In3Ga2SbAs4 (space group Cm) | r2SCAN meta-GGA | heat of formation -0.35 eV/atom
CsBrCl2 (space group P63/mmc) | r2SCAN meta-GGA (remark: doubtful) | directionally averaged hole effective mass (harmonic mean) 2.329 m_e